Task: estimate the DFT (PBEsol) result for Li2NiSi (F-43m).
Answer: atomic volume 11.2 A^3/atom

Q: What does DFT (r2SCAN) give for MoNCl (Pmmn)?
A: The atomic volume is 17.3 A^3/atom.